compound	symmetry	functional	net magnetic moment [μB/atom]
ScNiB	#62	r2SCAN	0.00
Ru3Sn7	#229	r2SCAN	0.00
LiHf2PTe2	#164	r2SCAN	0.00
MnNi4Al	#63	PBE	0.74